First-principles data

We ran HSE06-D3(BJ) on the band of the Hf-Cl stretch of Cl bonded to Hf (2 modes per cell) at the reacting site after the step O-HfCl3* + H2Se → O-HfCl2(SeH)* + HCl (earlier: HfCl4 binds at O-H and loses Cl as HCl) on alpha-cristobalite SiO2 (101) surface carrying 4.9 × 10¹⁴ single silanols/cm² (slab model with a cell area of 1.6 nm²) (remark: the product may have lower forms) and found that its mean length of the bonds involved in the stretch is 2.337 Å.